Computed values

Vacancy-mediated Ca diffusion in Ni2Al3 (P-3m1, trigonal) (substituting for Al, as a complex with a vacant Al site) was studied in optB86b-vdW on r2SCAN geometries (remark: not checked against measurements; the host rearranges differently round the pair and the lone vacancy), where its vacancy–solute binding energy, positive for attraction equals 2.09 eV.
Within r²SCAN, Mg replacing Ti at the (131) twin boundary in C54-phase TiSi2 (one solute atom per 0.73 nm², substituted for Ti lying 1.3 Å from the boundary plane, a and c taken as the shortest and longest axes) (remark: not checked against measurements) is found to have an energy of the segregated solute minus that of the solute on a substitutional site in bulk TiSi2 of -0.11 eV.
An O atom (in C3H9O4Si; bonded to H and O; donating an H bond to O) of the adsorbed product of the step O-SiHMe(OEt)* + O3 → O-SiMe(OEt)(OOOH)* (earlier: SiHMe(OEt)2 binds at O-H and loses OEt as EtOH) on (101) surface of α-cristobalite SiO2 with a single-silanol density of 4.9 nm⁻² (coverage 0.61 × 10¹⁴ cm⁻²) was studied in r2SCAN on r2SCAN+rVV10 geometries (remark: the product may have lower forms; less sure, as electrons probably drifted into a level that the hole pulls down), where its atoms-in-molecules (AIM) charge on O with the core vacancy present and its charge counted equals -0.37 e and its Bader electrons gained by the adsorbate upon core-hole creation (overestimates the charge transfer) equals 0.12.
amorphous indium gallium magnesium oxide (In:Ga:Mg = 1:1:1 in atomic ratio) with interstitial hydrogen (154-atom supercell, sample 3, EF at the CBM, referenced to ½H2) was studied in r²SCAN (remark: a learned potential made the glass; not checked against measurements), where its ΔEf of the most stable configuration among the sites, q = +1 equals -0.90 eV and its formation energy at the most stable site in charge state -1 (hydride only at charge -1) equals 0.55 eV.
Within rev-vdW-DF2, CH3C(CH2)NH2 on the Ni/Si-terminated NiSi(010) surface (b < a < c setting) is found to have a ΔE_ZPE upon adsorption of 0.07 eV, an adsorbate net charge from Bader charge analysis of -1.13 e, a Δφ on adsorption at 1.16 nm² per adsorbate of -0.77 eV and a largest harmonic frequency of the adsorbed species of 3317 cm-1.
An In atom (bonded to 5 O; 3.52 Å from the defect) at an O vacancy with one H 4.1 Å away (charge +1; as H on metal; the missing O was bonded to 3 Ga; the metals nearest to the vacant site are Ga at 2.2 Å, Ga at 2.6 Å, Ga at 2.9 Å, Ga at 3.1 Å and Ga at 3.1 Å) in In-Ga-O in the amorphous phase (In:Ga at. ratio 1:5) was studied in r²SCAN (remark: not checked against measurements; a learned potential made the glass; without the cell's charged background, about 0.2 eV higher per unit of positive charge; with the core hole its sign may differ), where its initial-state indium 1s core-electron binding energy minus its mean value in the film without defects equals 0.34 eV and its In 1s BE shift (initial state only, same atom, defective minus pristine) equals -0.18 eV.
Within LDA on r2SCAN+rVV10 geometries, a polar o-phase (Pca21) HfO2 (111) film with 6 layers of metal ions and vacuum on both sides (P along c, +P face capped with 1 OH⁻ and −P face with 1 H⁺, 2 La substituting Hf plus 1 O vacancy per 45 Å² cell, dopants in the top cation layer of the +P face) (remark: the same calculation in r2SCAN+rVV10 missed its lab check) is found to have a segregation energy, E(La at site) − E(La at slab centre) of -1.487 eV per La.
The etch step (*N)2(*NH)SiF + HF(g) → (*N)2SiF2···*NH2 (HF adding across the Si-N back bond (to *NH); biaxially strained by -4%) on (0001) face of beta-Si3N4 carrying 6.0 NH2 and 6.0 NH groups per square nanometer (periodic slab with a lateral area of 1.38 nm²) was studied in HSE06-D3(BJ)//r2SCAN+rVV10 (remark: r2SCAN+rVV10 missed its lab check on barriers; a lower path may exist), where its E(TS) − E(adsorbed reactants) equals 1.85 eV.